| crystal | space group | functional | remark | theoretical least direct gap [eV] | theoretical band gap with spin-orbit coupling [eV] | theoretical least direct gap with spin-orbit coupling [eV] |
|---|---|---|---|---|---|---|
| RbDyW2O8 | P-3m1 | HSE06 | 4f levels left out | 6.28 | 6.05 | 6.13 |